Simulation summary

formula, space group, case, functional, remark, result
Fe3GaO6 (iron gallium oxide), R3, -, DFT-PBEsol, -, total magnetic moment per atom 0.50 μ_B/atom
Sn3SiO8, P2, -, DFT-PBEsol, -, lowest zone-centre optic mode frequency (negative when imaginary) 140.9 cm-1; average high-frequency dielectric constant 4.500; orientationally averaged refractive index in the long-wavelength limit 2.121
ZrTiMo4N6, P-3m1, -, PET-OMAD-S (machine-learned potential), -, volume 10.1 Å³ per atom
TaNbP2 (tantalum niobium phosphide), Imm2, ε_biax = -2.4% in the (010) plane, DFT-r2SCAN, without LO-TO splitting, top zone-centre optical mode 415 cm-1
InGa2N3 (indium gallium nitride), I-4m2, -, LAK, -, computed band-gap energy 1.40 eV
MgCr2P4O14, P-1, -, PBE+U, -, lattice parameter along the a axis 4.810 Å; unit cell dimension b 6.930 Å; unit-cell edge length c 7.779 Å
WMo2Si6 (tungsten molybdenum silicide), C222, +2% axial strain along [100] at fixed cross-section, DFT-PBEsol, without LO-TO splitting, top zone-centre optical mode 416 cm-1
MoWTe4, -, sheet, DFT-PBE, -, conduction band minimum below the vacuum level 3.15 eV
Si2CGe, R3m, -, PET-OMat-S (machine-learned potential), -, volume 16.1 Å³ per atom
LiAg3Pd2H4 (lithium silver palladium hydride), Amm2, -1% [100] uniaxial strain, DFT-r2SCAN, -, density of states within about 0.2 eV of the Fermi energy 0.112 states/eV per atom
CuO (copper oxide), -, 2D sheet, DFT-r2SCAN, -, workfunction 4.83 eV
intermetallic NbCo2Pt, P4/mmm, constrained to the NbCo2Ni lattice, DFT-PBEsol, -, computed band-gap energy 0.00 eV
MoPtP2F2, P3m1, external pressure of 1.5 GPa, rev-vdW-DF2, -, computed band-gap energy 0.00 eV
GeSb2Se4, -, 2D sheet, PW91, doubtful: the gap is so narrow that the bands may be crossed or inverted, computed direct band gap 0.394 eV
beta-NiAl, -, -2.4% [001] uniaxial strain, DFT-PBE, doubtful, E_strained − E_unstrained 1.724 meV/atom
IrSbSe, Pca21, constrained to the IrSbS lattice, DFT-PBEsol, without LO-TO splitting, top zone-centre optical mode 272 cm-1